Computed values

Q: What does LAK with a full core hole on r2SCAN geometries give for an O atom (neighbours Ga at 1.83 Å (which has 4 O), Zn at 2.07 Å (5 O), In at 2.25 Å (6 O)) in amorphous-phase InGaZnO₄ (quenched sample no. 5, free of defects, convolved with a 1 eV broadening function, energies calibrated on the observed peak of ZnO) (remark: such values missed their lab check; a learned potential made the glass)?
A: The E_onset (O K-edge, σ = 0.25 Mb) is 531.60 eV, the center of gravity of the O K-edge absorption from 528 to 548 eV is 538.01 eV, the energy position of peak 1 of 3 in the O K-edge X-ray absorption near-edge structure is 533.4 eV, the O K-edge absorption peak energy (2nd of 3 peaks) is 540.3 eV and the position of the 3rd of 3 oxygen K-edge X-ray absorption peaks is 546.4 eV.